DFT results

## CdTeBr6 (C2/m)
r2SCAN+rVV10 results
hole mass 11° off the a-axis: 0.71 mₑ
hole effective mass at 11° from the c* axis: 1.0 mₑ
b-axis hole mass m_h,b: 2.2 mₑ

## C12H16N2NiO8 (P-1)
r2SCAN+rVV10 results
hole mass 2° off the a-axis: 4.4 mₑ
hole effective mass at 11° from the c* axis: 17 mₑ

## C4H6CdO6 (P-1)
r2SCAN+rVV10 results
m_h* (19° from b): 6.1 mₑ
m*_h (23° off [10−1]): 6.6 mₑ
hole effective mass at 27 degrees from the direction perpendicular to the bc plane: 19 mₑ

## lithium promethium bismuth sulfide Li3PmBi2S6 (C2/m)
r2SCAN results
hole mass 11° off the a-axis: 0.26 mₑ
hole effective mass at 11° from the c* axis: 0.92 mₑ
b-axis hole mass m_h,b: 1.2 mₑ

## I6 In1 K3 O18 (P-1)
r2SCAN results
m*_h (12° off [1−11]): 3.4 mₑ
hole mass 27° off the (010) normal: 5.4 mₑ
m*_h (9° off [10−1]): 10 mₑ

## strontium indium arsenide SrInAs (P3m1)
r2SCAN+rVV10 results
effective mass of holes in the a–b plane: 0.67 mₑ
m_h* (∥ c): 0.13 mₑ

## lithium cobalt manganese oxide Li4CoMnO6 (C2)
r2SCAN+U results
m*_h (10° off [101]): 2.7 mₑ
b-axis hole mass m_h,b: 5.2 mₑ
m*_h (9° off [10−1]): 10 mₑ

## C8H6F8N4O8 (P2_1/c)
r2SCAN+rVV10 results
hole effective mass along a: 2.7 mₑ

## O12 P4 Sn1 (C2/c)
r2SCAN results
b-axis hole mass m_h,b: 7.0 mₑ
m*_h (14° off [101]): 18 mₑ

## B2 Ca1 Mn1 O6 (R-3)
r2SCAN+U results
effective mass of holes in the a–b plane: 3.1 mₑ
m_h* (∥ c): 42 mₑ

## rubidium strontium cerium telluride Rb2SrCeTe4 (P2/m)
r2SCAN+rVV10 results
b-axis hole mass m_h,b: 0.67 mₑ
hole effective mass at 13 degrees from the direction perpendicular to the bc plane: 1.1 mₑ
hole effective mass at 13 degrees from the crystallographic c direction: 3.1 mₑ

## Hg2 O6 Rb2 Te1 (C2/m)
r2SCAN results
b-axis hole mass m_h,b: 1.4 mₑ
hole mass 5° off the a-axis: 7.9 mₑ
hole effective mass at 5° from the c* axis: 28 mₑ

## potassium copper vanadium chloride KCu2VCl8 (P-1)
r2SCAN+rVV10 results
hole effective mass at 5 degrees from the crystallographic c direction: 7.0 mₑ
hole mass 5° off the a-axis: 14 mₑ

## F2 Ge1 O4 V2 (Pnma)
r2SCAN+U results
m_h* (∥ c): 12 mₑ
hole effective mass along a: 13 mₑ
b-axis hole mass m_h,b: 18 mₑ

## C2H8Hg3NSb3Se8 (Aem2)
r2SCAN+rVV10 results
m_h* (∥ c): 3.3 mₑ
b-axis hole mass m_h,b: 3.7 mₑ
hole effective mass along a: 4.5 mₑ

## Cs3KTh2S6 (C2/m)
r2SCAN+rVV10 results
b-axis hole mass m_h,b: 1.0 mₑ
m_h* (∥ c): 2.8 mₑ

## cesium potassium osmium oxide Cs3KOs2O8 (P-3m1)
r2SCAN results
effective mass of holes in the a–b plane: 18 mₑ
m_h* (∥ c): 32 mₑ

## O11 Te4 Yb2 (C2/c)
r2SCAN results
m_h* (∥ c): 1.4 mₑ
m_h* normal to the bc plane: 6.2 mₑ
b-axis hole mass m_h,b: 8.6 mₑ

## thallium calcium titanium chloride TlCaTiCl6 (C2/c)
r2SCAN+U+rVV10 results
m*_h (14° off [10−1]): 3.4 mₑ
b-axis hole mass m_h,b: 11 mₑ
m*_h (21° off [101]): 15 mₑ

## KC2O4N5·2H2O (P1)
r2SCAN+rVV10 results
hole mass 3° off the a-axis: 4.6 mₑ
hole mass 7° off the (010) normal: 27 mₑ

## sodium americium niobium oxide NaAmNb4O12 (I4/mmm)
r2SCAN results
effective mass of holes in the a–b plane: 1.7 mₑ

## francium indium bromide Fr2InBr5 (I4mm)
r2SCAN+rVV10 results
effective mass of holes in the a–b plane: 1.9 mₑ
m_h* (∥ c): 39 mₑ

## ordered In0.5Al0.5S (C2/m)
r2SCAN+rVV10 results
hole effective mass at 2° from the c* axis: 0.51 mₑ
hole mass 2° off the a-axis: 1.1 mₑ
b-axis hole mass m_h,b: 4.8 mₑ

## magnesium zinc hafnium oxide MgZnHfO4 (Imma)
r2SCAN results
m_h* (∥ c): 1.7 mₑ
hole effective mass along a: 1.8 mₑ
b-axis hole mass m_h,b: 4.2 mₑ

## HgMoO4 (C2/c)
r2SCAN results
m*_h (19° off [101]): 0.86 mₑ
b-axis hole mass m_h,b: 2.8 mₑ
m*_h (24° off [10−1]): 3.1 mₑ

## YNbNi2Sn2 intermetallic (Pmn2_1)
r2SCAN results
b-axis hole mass m_h,b: 0.93 mₑ
m_h* (∥ c): 1.2 mₑ
hole effective mass along a: 1.7 mₑ

## AgPdCl4 (P-1)
r2SCAN+rVV10 results
hole mass 6° off the a-axis: 2.6 mₑ
m*_h (9° off [1−1−1]): 6.0 mₑ
m*_h (2° off [01−1]): 23 mₑ

## tin(II) phenylphosphonate (C6H5O3PSn) (Cc)
r2SCAN+rVV10 results
hole effective mass at 7 degrees from the crystallographic c direction: 3.9 mₑ
hole effective mass at 7 degrees from the direction perpendicular to the bc plane: 7.0 mₑ

## Cr1 O7 P2 Ra1 (P-1)
r2SCAN+U results
b-axis hole mass m_h,b: 15 mₑ

## cesium potassium niobium bromide Cs2KNbBr6 (C2/m)
r2SCAN+rVV10 results
b-axis hole mass m_h,b: 3.2 mₑ
hole effective mass at 14° from the c* axis: 3.8 mₑ
hole mass 14° off the a-axis: 8.2 mₑ

## Al1 Sb1 Se5 Sr2 (Cmc2_1)
r2SCAN+rVV10 results
hole effective mass along a: 0.40 mₑ
m_h* (∥ c): 0.69 mₑ
b-axis hole mass m_h,b: 1.8 mₑ

## vanadium oxide V5O12 (C2)
r2SCAN+U results
hole effective mass along a: 7.2 mₑ
b-axis hole mass m_h,b: 7.6 mₑ